Calculated properties

Crystal & Symmetry & System & Functional & Remark & Result \\
\hline
CuSbOSe & R3m, #160 & 4 GPa & DFT-PBEsol & - & volume 17 Å³/atom \\
BaPbZr2O6 & Pmm2, #25 & -1.5% uniaxial strain parallel to [001] & DFT (LDA) & doubtful & direction-averaged hole mass mh (harmonic mean) 1.604 m_0 \\